Sn4S5Te2Se in Pm was studied in r2SCAN+rVV10 (remark: doubtful: it includes the strain energy of another functional's geometry), where its Sn$_{4}$S$_{5}$Se$_{3}$–Sn$_{4}$S$_{5}$Te$_{3}$ mixing energy (Pm endmembers as reference) equals 1.519 meV/atom.